Computed values

## Au4Al5 in P-1
BEEF-vdW results
density of states within about 0.2 eV of the Fermi energy: 0.276 states/eV per atom

## CoNi$_2$In$_3$ in No. 164
PBEsol+SOC results
density of states within about 0.2 eV of the Fermi energy: 0.716 states/eV per atom
largest atomic spin magnetic moment: 0.519 μB
maximum on-site orbital magnetic moment (absolute value): 0.056 μB

## Hf2Nb2Ge3 in R-3m
WC results
density of states within about 0.2 eV of the Fermi energy: 0.388 states/eV per atom

## TaPt$_2$S$_2$Se$_4$ in No. 156
HSE06+D3(BJ) results
density of states within about 0.2 eV of the Fermi energy: 0.190 states/eV per atom

## SrN in No. 12
DFT-LDA results
density of states within about 0.2 eV of the Fermi energy: 0.528 states/eV per atom

## PdAuCu$_3$In in No. 156
WC results
density of states within about 0.2 eV of the Fermi energy: 0.338 states/eV per atom

## In$_2$Sb$_2$S$_3$Te$_3$ in No. 10, +3.6% shear, axes [100] and [010]
r2SCAN+D3(BJ) results
density of states within about 0.2 eV of the Fermi energy: 0.218 states/eV per atom
energy relative to the unstrained structure: 3.114 meV per atom
τ$_{shear}$: 1.009 GPa

## LiO$_3$ in No. 44, +3.6% shear, axes [010] and [100]
GGA-PBEsol results
density of states within about 0.2 eV of the Fermi energy: 0.190 states/eV per atom
mean magnitude of the group velocity on the Fermi surface: 3.514 10⁵ m/s
energy relative to the unstrained structure: 1.152 meV per atom
τ$_{shear}$: 1.087 GPa

## Pt$_3$Cu$_2$ in No. 166, at 20 GPa
GGA-PBEsol results
density of states within about 0.2 eV of the Fermi energy: 0.758 states/eV per atom

## CaAg$_2$AlSe$_4$ in No. 23
r²SCAN results
density of states within about 0.2 eV of the Fermi energy: 0.307 states/eV per atom

## La2Ag3Pd in Pmm2
AM05 results
density of states within about 0.2 eV of the Fermi energy: 0.758 states/eV per atom

## ScBiO$_2$ in No. 166
SCAN results
density of states within about 0.2 eV of the Fermi energy: 0.112 states/eV per atom

## Rh$_3$Ir$_5$ in No. 119
rMS-RPBEl results
density of states within about 0.2 eV of the Fermi energy: 0.995 states/eV per atom

## Zr3Se2Te4 in P-3m1, -2.25% biaxial strain in the (0001) plane, other dimensions held
rVV10 results
density of states within about 0.2 eV of the Fermi energy: 0.321 states/eV per atom
energy relative to the unstrained structure: 8.661 meV per atom
mean in-plane normal stress in the tension-positive convention: -2.203 GPa

## Ru$_2$Pt$_7$ in No. 162
rMS-RPBEl results
density of states within about 0.2 eV of the Fermi energy: 1.410 states/eV per atom

## Ag$_5$Si in No. 38, +1% uniaxial deformation along [100]
SCC-DFTB (tight binding) results
density of states within about 0.2 eV of the Fermi energy: 0.385 states/eV per atom
energy relative to the unstrained structure: 0.548 meV per atom
σ$_{uniaxial}$ (tensile > 0): 0.946 GPa

## Ca2MgAg4Cd3 in P-4m2
PBEsol+D3(BJ) results
density of states within about 0.2 eV of the Fermi energy: 0.432 states/eV per atom

## PbGe$_3$S$_4$ in No. 47
GGA-PBEsol results
density of states within about 0.2 eV of the Fermi energy: 0.018 states/eV per atom

## α-Fe, (110) biaxial strain, ε = +2%
OFR2 results
density of states within about 0.2 eV of the Fermi energy: 0.900 states/eV per atom
mean magnitude of the group velocity on the Fermi surface: 4.044 10⁵ m/s
spin polarisation of the electronic states near the Fermi level: 44.49 %
largest atomic spin magnetic moment: 2.218 μB
mean in-plane normal stress in the tension-positive convention: 6.180 GPa
experiment: unstrained Fe (bcc, Im-3m): ordered moment = 2.22 μB (for Fe, polarised neutron diffraction)

## WRu$_5$Al$_4$ in No. 123, at 5 GPa
DFT-LDA results
density of states within about 0.2 eV of the Fermi energy: 0.724 states/eV per atom

## NbPt$_2$SSe$_5$ in No. 156, at 3 GPa
HSE06+D3(BJ) results
density of states within about 0.2 eV of the Fermi energy: 0.215 states/eV per atom

## TaRh2Al5 in I4/mmm
r²SCAN results
density of states within about 0.2 eV of the Fermi energy: 0.159 states/eV per atom
Hill-averaged shear modulus G$_H$: 102.2 GPa
modulus of elasticity (Hill average): 253.7 GPa
elastic stiffness constant C$_{11}$: 288.1 GPa
elastic stiffness constant C$_{12}$: 97.49 GPa
elastic stiffness constant C$_{13}$: 111.4 GPa

## In$_4$GaAs$_3$Sb$_2$ in No. 44, (010) biaxial strain, ε = +2.25%
r²SCAN results
density of states within about 0.2 eV of the Fermi energy: 0.524 states/eV per atom
energy relative to the unstrained structure: 10.01 meV per atom
mean in-plane normal stress in the tension-positive convention: 2.615 GPa

## TaTi$_2$Se$_4$Te$_2$ in No. 156, (0001) biaxial strain, ε = -2%
rev-vdW-DF2 results
remark: doubtful: the average over energy may be far from the value at the Fermi level itself, and can even change the other way
density of states within about 0.2 eV of the Fermi energy: 0.850 states/eV per atom